Task: estimate the DFT (r2SCAN) result for a dilute solid solution of indium in Ru5Si3 (#55).
Answer: solution energy of In relative to its pure element 1.00 eV, heat of solution of indium at its solubility limit 1.32 eV and change in crystal volume on incorporating a single indium impurity 8.1 Å^3